Calculated properties

1. gas-phase reaction Sc(NEtMe)3 → Sc(NEtMe)2 + NEtMe: a collision-limit estimate on PBE0-D3(BJ) (remark: not checked against measurements) log10 of an upper bound on the high-pressure rate constant in s⁻¹ (200 °C) -17.8, log10 of an upper bound on the high-pressure rate constant in s⁻¹ (300 °C) -11.1, log10 of an upper bound on the high-pressure rate constant in s⁻¹ (400 °C) -6.4
2. initially clean Pd(110) after adsorption of 9.3 Cl atoms per nm², reaction 1/2 Cl2(g) → Cl(surface), cell area 0.86 nm²: RPBE//r2SCAN+rVV10 (remark: r2SCAN+rVV10 missed its lab check; a rebuilt layer, which a real surface needn't reach; its electronic state is in doubt; r2SCAN+rVV10's magnetism here may be an artefact) mean reaction energy (from zero up to this coverage) -1.01 eV, mean reaction energy (from 7.0 per nm² up to this coverage) -0.38 eV